Compound & Method & d(Al–H) at the transition state for the bond being cleaved [angstrom] & Transition-state imaginary-mode wavenumber with immobile slab atoms, sign dropped [cm^-1] & net atomic Bader charges summed over the adsorbate in the transition state [e] & Zero-point vibrational energy correction to the forward reaction barrier [eV] \\
\hline
AlH$_{2}$* → AlH* + H* on the Al-terminated NiAl(100) surface & rev-vdW-DF2 & 2.90 & 418 & -1.15 & -0.04 \\